DFT results

[DFT (r2SCAN)] Mn6FeRh (P4/mmm), (211) surface: surface energy γ = 2.1 J/m²
[r2SCAN+rVV10] chalcopyrite MgGeP2 (116) surface: surface energy γ = 1.0 J/m²
[DFT (r2SCAN)] Co2 Fe1 Mn1 (110) surface (P4/mmm): surface energy γ = 2.5 J/m²
[DFT (r2SCAN)] Mg5Ga6 (Cmmm), (131) surface: surface energy γ = 0.8 J/m²